DFT results

Formula & Symmetry & Functional & Result \\
\hline
Hg₂MgTe₅Zn₂ & R3m & MGGAC & hole effective mass (harmonic mean over directions) 0.286 m_e \\
AsO₆PbPt & P312 & HSE03 & calculated energy band gap 0.00 eV \\